{"formula": "orthorhombic YInO₃", "xc": "r2SCAN", "dν/dP of the highest-wavenumber mode [cm-1/GPa]": 4.2, "Grüneisen parameter of the highest-frequency mode": 1.06, "bulk modulus [GPa]": 159}
{"formula": "CuMg₂InS₄", "sg": "I4̄2m", "case": "electrons", "xc": "HSE06 with spin–orbit coupling", "thermoelectric power (TEP) at 300 K with doping of 1e+18 per cubic centimetre [uV/K]": -310, "thermoelectric power (TEP) at 300 K with doping of 1e+19 per cubic centimetre [uV/K]": -134, "thermoelectric power (TEP) at 300 K with doping of 1e+20 per cubic centimetre [uV/K]": -36}
{"formula": "CoMn₂O₆", "sg": "C2/m", "xc": "r2SCAN+U+rVV10", "average on-site harmonic force constant for cobalt [N/m]": 515, "average on-site harmonic force constant for manganese [N/m]": 459, "average on-site harmonic force constant for oxygen [N/m]": 253}
{"formula": "MgHgS2", "sg": "R3m", "xc": "r2SCAN", "atomic volume [Å³/atom]": 24.3}
{"formula": "Cu2GaAlTe4", "sg": "I-42m", "case": "holes", "xc": "HSE06 with spin–orbit coupling", "thermoelectric power (TEP) at 900 K with doping of 1e+18 per cubic centimetre [uV/K]": 532, "thermoelectric power (TEP) at 900 K with doping of 1e+19 per cubic centimetre [uV/K]": 404, "thermoelectric power (TEP) at 900 K with doping of 1e+20 per cubic centimetre [uV/K]": 220, "thermoelectric power (TEP) at 900 K with doping of 1e+21 per cubic centimetre [uV/K]": 93}
{"formula": "DyRhIn₅", "sg": "P4/mmm", "xc": "r2SCAN", "ρ_a(300 K) [uOhm cm]": 13, "c-axis resistivity at 300 K [uOhm cm]": 19}
{"formula": "Bi₂Se₂S", "sg": "Immm", "xc": "r2SCAN+rVV10", "remark": "has imaginary modes; without LO-TO splitting", "highest-frequency Γ mode without LO–TO splitting [cm-1]": 223}
{"formula": "TaSe3", "sg": "P21/m", "case": "at 600 K", "xc": "r2SCAN+rVV10", "median group velocity of heat-carrying phonons along the direction of lowest thermal conductivity [km s⁻¹]": 1.2, "median lifetime of heat-carrying phonons along the direction of lowest thermal conductivity [ps]": 46}